Compound  Case  Method  Remark  Result
cubic ZnS (F-43m) with In on 6.25% of the Zn sites (1.6×10²¹ cm⁻³)  periodic array of neutral dopants, at the undoped r2SCAN lattice, no spin-orbit coupling  r2SCAN  not checked against measurements; its carriers are neither clearly free nor bound  computed mean energy of the majority-spin impurity band in the gap (above the valence band edge) 2.57 eV; computed bottom of the majority-spin impurity band in the gap (above the valence band edge) 2.16 eV; computed top of the majority-spin impurity band in the gap (above the valence band edge) 2.63 eV; filling of the majority-spin impurity band in the gap 97 %; share on In of the majority-spin impurity band in the gap 44 %; share on In's neighbors of the majority-spin impurity band in the gap 43 %
Cd-doped 3C-SiC (F-43m) with 3.12% of the Si sites substituted (1.5×10²¹ cm⁻³)  periodic array of neutral dopants, at the undoped r2SCAN lattice, no spin-orbit coupling  LAK on r2SCAN geometries  not checked against measurements; the valence band edge is ill-defined  computed mean energy of the majority-spin impurity band in the gap (above the valence band edge) 0.21 eV; computed bottom of the majority-spin impurity band in the gap (above the valence band edge) 0.11 eV; computed top of the majority-spin impurity band in the gap (above the valence band edge) 0.32 eV; filling of the majority-spin impurity band in the gap 100 %; share on Cd of the majority-spin impurity band in the gap 15 %; share on Cd's neighbors of the majority-spin impurity band in the gap 34 %
F-43m phase of BP with O-for-P substitution at 3.12% of the P positions (doping level 1.3×10²¹ cm⁻³)  periodic array of neutral dopants, at the undoped r2SCAN lattice, site symmetry 3m, no spin-orbit coupling  LAK on r2SCAN geometries  not checked against measurements  computed mean energy of the majority-spin impurity band in the gap (above the valence band edge) 0.76 eV; computed bottom of the majority-spin impurity band in the gap (above the valence band edge) 0.62 eV; computed top of the majority-spin impurity band in the gap (above the valence band edge) 0.84 eV; filling of the majority-spin impurity band in the gap 100 %; share on O of the majority-spin impurity band in the gap 6 %; share on O's neighbors of the majority-spin impurity band in the gap 44 %
cubic BN (F-43m) with C on 3.12% of the B sites (2.7×10²¹ cm⁻³)  periodic array of neutral dopants, at the undoped r2SCAN lattice, site symmetry 3m, no spin-orbit coupling  LAK on r2SCAN geometries  not checked against measurements; the valence band edge is ill-defined  computed mean energy of the majority-spin impurity band in the gap (above the valence band edge) 3.52 eV; computed bottom of the majority-spin impurity band in the gap (above the valence band edge) 3.22 eV; computed top of the majority-spin impurity band in the gap (above the valence band edge) 3.64 eV; filling of the majority-spin impurity band in the gap 100 %; share on C of the majority-spin impurity band in the gap 46 %; share on C's neighbors of the majority-spin impurity band in the gap 33 %
zirconium-doped GaAs (F-43m) with a dopant concentration of 3.4×10²⁰ atoms/cm³ (1.56% of the gallium replaced)  periodic array of neutral dopants, at the undoped r2SCAN lattice, no spin-orbit coupling  LAK on r2SCAN geometries  not checked against measurements  computed mean energy of the majority-spin impurity band in the gap (above the valence band edge) 1.27 eV; computed bottom of the majority-spin impurity band in the gap (above the valence band edge) 1.16 eV; computed top of the majority-spin impurity band in the gap (above the valence band edge) 1.34 eV; filling of the majority-spin impurity band in the gap 50 %; share on Zr of the majority-spin impurity band in the gap 70 %; share on Zr's neighbors of the majority-spin impurity band in the gap 4 %
Cl-doped 2H-MoS2 (P63/mmc) with 2.08% of S sites substituted (7.7×10²⁰ cm⁻³)  bulk layered crystal, periodic array of neutral dopants, at the undoped r2SCAN+rVV10 lattice, site symmetry m, no spin-orbit coupling  TASK on r2SCAN+rVV10 geometries  not checked against measurements; another form is close in energy, and other methods may prefer it  computed mean energy of the majority-spin impurity band in the gap (above the valence band edge) 0.74 eV; computed bottom of the majority-spin impurity band in the gap (above the valence band edge) 0.63 eV; computed top of the majority-spin impurity band in the gap (above the valence band edge) 0.79 eV; filling of the majority-spin impurity band in the gap 100 %; share on Cl of the majority-spin impurity band in the gap 9 %; share on Cl's neighbors of the majority-spin impurity band in the gap 63 %
Cd-doped 3C-SiC (F-43m, 7.6×10²⁰ cm⁻³, 1.56% of Si sites substituted)  periodic array of neutral dopants, at the undoped r2SCAN lattice, no spin-orbit coupling  LAK on r2SCAN geometries  not checked against measurements; the valence band edge is ill-defined  computed mean energy of the majority-spin impurity band in the gap (above the valence band edge) 0.23 eV; computed bottom of the majority-spin impurity band in the gap (above the valence band edge) 0.13 eV; computed top of the majority-spin impurity band in the gap (above the valence band edge) 0.32 eV; filling of the majority-spin impurity band in the gap 100 %; share on Cd of the majority-spin impurity band in the gap 14 %; share on Cd's neighbors of the majority-spin impurity band in the gap 34 %
F-43m phase of AlSb with Si-for-Al substitution at 6.25% of the Al positions (doping level 1.1×10²¹ cm⁻³)  periodic array of neutral dopants, at the undoped r2SCAN+rVV10 lattice, no spin-orbit coupling  HSE06 on r2SCAN geometries  not checked against measurements; its carriers are neither clearly free nor bound  computed mean energy of the majority-spin impurity band in the gap (above the valence band edge) 1.57 eV; computed bottom of the majority-spin impurity band in the gap (above the valence band edge) 1.14 eV; computed top of the majority-spin impurity band in the gap (above the valence band edge) 1.72 eV; filling of the majority-spin impurity band in the gap 64 %; share on Si of the majority-spin impurity band in the gap 16 %; share on Si's neighbors of the majority-spin impurity band in the gap 38 %
2H-MoS2 (P63/mmc) with Cl on 6.25% of the S sites (2.3×10²¹ cm⁻³)  bulk layered crystal, periodic array of neutral dopants, at the undoped r2SCAN+rVV10 lattice, site symmetry 3m, no spin-orbit coupling  HSE06 on r2SCAN+rVV10 geometries  not checked against measurements; another form is close in energy, and other methods may prefer it  computed mean energy of the majority-spin impurity band in the gap (above the valence band edge) 1.05 eV; computed bottom of the majority-spin impurity band in the gap (above the valence band edge) 0.56 eV; computed top of the majority-spin impurity band in the gap (above the valence band edge) 1.73 eV; filling of the majority-spin impurity band in the gap 89 %; share on Cl of the majority-spin impurity band in the gap 9 %; share on Cl's neighbors of the majority-spin impurity band in the gap 76 %
lead-doped InP (F-43m) with a dopant concentration of 3.1×10²⁰ atoms/cm³ (1.56% of the indium replaced)  periodic array of neutral dopants, at the undoped r2SCAN+rVV10 lattice, no spin-orbit coupling  TASK on r2SCAN geometries  not checked against measurements  computed mean energy of the majority-spin impurity band in the gap (above the valence band edge) 1.17 eV; computed bottom of the majority-spin impurity band in the gap (above the valence band edge) 0.93 eV; computed top of the majority-spin impurity band in the gap (above the valence band edge) 1.22 eV; filling of the majority-spin impurity band in the gap 98 %; share on Pb of the majority-spin impurity band in the gap 28 %; share on Pb's neighbors of the majority-spin impurity band in the gap 51 %